Simulation summary

* GaN, pair made of a cadmium atom occupying a gallium lattice site and an aluminum atom occupying a gallium lattice site, charge -1, atom: Cd with 4 N at 2.18 to 2.19 Å, part of the defect: r2SCAN ground-state Bader charge of Cd 0.98 e
* Nb₄N₃ (I4/mmm), cadmium diffusing interstitially: r2SCAN Bader charge of Cd in the lowest-energy configuration -0.63 e, μ(Cd) in the lowest-energy state 0 Bohr magnetons, relaxation volume in the lowest-energy state 18.2 Å3, d_min(Cd-Nb) in the lowest-energy configuration 2.47 Å, d_min(Cd-N) in the lowest-energy configuration 3.09 Å
* one cadmium atom on an unsupported InSe monolayer with one selenium vacancy on the upper side, where it lands from above: r2SCAN+rVV10 Bader partial charge of cadmium 0.04 e, Cd magnetic moment (Hirshfeld) 0.00 Bohr magnetons, N↑ − N↓ 0.0 Bohr magnetons, shortest Cd–Se distance d_min 3.70 Å, shortest Cd–In distance d_min 3.71 Å